Calculated properties

Formula  Space group  Theory  Result
Ba2CuO2F2  #139  r²SCAN  electron eff. mass (ab plane) 0.65 m_e
C12H12Br4O2  #15  r2SCAN+rVV10  effective electron mass at 7° to the c direction 3.9 m_e; electron mass in a direction 7° away from the perpendicular to the b–c plane 25 m_e; electron effective mass along b 40 m_e